Formula & Space group & System & observed & Method & Remark & Electron effective mass [m_0] \\
\hline
hafnium zirconium oxide Hf$_{3}$ZrO$_{8}$ & P$\bar{4}$2m & - & - & MS2 & - & 0.85 \\
Pb2ZrSnO6 & Amm2 & - & - & DFT-r2SCAN & - & 0.33 \\
GaAl$_{2}$AsSb$_{2}$ & Imm2 & - & - & WC & doubtful & 0.05 \\
WMoSe4 & P-6m2 & - & - & GFN1-xTB (tight binding) & doubtful & 1.06 \\
Zn6S5Se & P3m1 & +1.5% biaxial strain in the (0001) plane & - & DFT-PBE & - & 0.16 \\
zirconium germanate & P$\bar{4}$2$_{1}$m & - & - & PBE+U & - & 0.76 \\
GeMoN2F4 & Amm2 & - & - & PBE+D3(BJ) & doubtful & 3.98 \\
SnSi$_{4}$C$_{5}$ & R3m & - & - & GFN1-xTB (tight binding) & - & 0.62 \\
GeSi$_{2}$O$_{6}$ & C2 & - & - & DFT-PBE & - & 0.53 \\
cubic potassium hexabromotellurate & - & - & - & DFT-PBEsol & - & 0.34 \\
bismuth lead tin oxide Bi$_{2}$PbSnO$_{6}$ & Pmm2 & - & - & DFT-PBEsol & - & 0.57 \\
h-boron nitride & P6$_{3}$/mmc & [11$\bar{2}$0] axis strained uniaxially by -0.8% & - & GFN1-xTB (tight binding) & - & 0.71 \\
lutetium aluminum sulfide LuAlS$_{3}$ & C2/m & - & - & DFT-PBE & doubtful & 0.58 \\
silicon carbide & P3m1 & uniaxial strain ∥ [0001]: +3%, transverse dimensions constant & unstrained SiC (α, wurtzite, P63mc): electron mass = 0.6 m_e & DFT-r2SCAN & - & 0.35 \\
Sn$_{2}$Ge$_{2}$SeS$_{2}$Te & Pm & [001] axis strained uniaxially by +0.8% & - & rev-vdW-DF2 & - & 0.50 \\
Y$_{2}$GeSiO$_{7}$ & Cm & under biaxial strain of +1% in the (001) plane & - & DFT-PBEsol & - & 0.47 \\